First-principles data

Formula, Symmetry, Case, Functional, Remark, Result
Pt2CoHf, P4/mmm, -, optB88-vdW, -, density of states within about 0.4 eV of the Fermi level 0.638 states/eV per atom; spin polarisation near the Fermi level -56.64 %; largest spin moment on one atom 0.824 μB
AuSi, Immm, constrained to the CuSi lattice, HSEsol, -, lowest optical phonon at the zone centre (negative if imaginary) 34.77 cm⁻¹
LuMoO4F, P-1, -, DFT-r2SCAN, -, lowest optical phonon at the zone centre (negative if imaginary) 66.28 cm⁻¹
Au2CuAsSe4, I-42m, -, AM05, -, density of states within about 0.2 eV of the Fermi level 0.511 states/eV per atom
RhCuScSi2, I-4m2, -, AM05, -, calculated band gap 0.00 eV
SrPtSb, P63/mmc, -, BEEF-vdW, -, volume 28.2 Å³/atom
magnesium chromate, P2_1/c, -, GAM, doubtful, hole mass (harmonic mean over directions) 3.082 m_e
NbSbP2O10, P4mm, (001) in-plane biaxial strain of -1.6%, DFT-HSE06, -, calculated band gap 3.57 eV
N2IBrCl2, P-1, -, rVV10, -, bulk modulus 9 GPa
scandium sesquisulfide, C2/m, -2.25% uniaxial strain parallel to [010], DFT-PBEsol, -, lowest optical phonon at the zone centre (negative if imaginary) 81.97 cm⁻¹
L21 Zn2AgAu, -, -, r2SCAN-L, doubtful: it includes the strain energy of another functional's geometry, formation energy -0.11 eV/atom
Sr2ScBiO6, R-3, -, DFT-PBEsol, -, hole mass (harmonic mean over directions) 3.632 m_e
CaCs2S2, Ibam, -, DFT-r2SCAN, -, formation energy -1.69 eV/atom
Fe2Mn, Cmcm, -, WC, -, density of states within about 0.2 eV of the Fermi level 1.171 states/eV per atom
Sr2IrCuC, P4/mmm, -, DFT-PBEsol, -, density of states within about 0.2 eV of the Fermi level 0.366 states/eV per atom; shear modulus (Hill average) 35.89 GPa; Young's modulus (Hill average) 92.19 GPa; elastic constant C11 118.2 GPa; elastic constant C12 19.19 GPa; elastic constant C13 17.20 GPa
Cs4FrHBr4, I4/m, "under uniaxial strain of +3% in the [100] direction, other dimensions fixed", r2SCAN+rVV10, -, calculated band gap 3.24 eV